| Compound | System | Theory | Remark | Result |
|---|---|---|---|---|
| Si(111) with a monolayer of H (one on each outermost Si atom) | etch step (*Si)3Si(OCH3) + HF(g) → (*Si)2SiF(OCH3) + *SiH (HF breaking the Si-Si back bond), cell area 1.15 nm² | HSE06-D3(BJ)//r2SCAN+rVV10 with a CCSD(T) cluster correction | r2SCAN+rVV10 missed its lab check on barriers | barrier height ΔE‡ above the adsorbed pre-reaction complex 2.29 eV; transition state energy ETS referenced to the free reactants 1.92 eV; energy barrier for the reverse reaction 2.37 eV |
| a-SiO2 surface with OH coverage of 4.1 nm⁻² | etch step (*O)SiF3 + HCl(g) + NH3(g) → *OH + NH3(g) + SiClF3(g) (HCl breaking the last Si-O back bond, with NH3 as the proton's relay; once the site has reacted with 2 HF), Si site with initial Si-F bond lengths of 1.56, 1.57 and 1.57 Å and Si-O of 1.60 Å, cleavage of the 1.60 Å bond, 1.45 nm² surface cell | r2SCAN+rVV10 | this method missed its lab check on barriers; a barrierless path may exist; a higher saddle may lie on the way; a proton is already shared or passed in the adsorbed state; one patch of a glass that a learned potential made; one site of one small amorphous model; the saddle covers only a later part of the step; the surface is metastable, as it has a lower form | barrier height ΔE‡ above the adsorbed pre-reaction complex 1.33 eV; effective activation energy Ea,eff (largest rise from any state to any subsequent state, desorption included) 2.20 eV |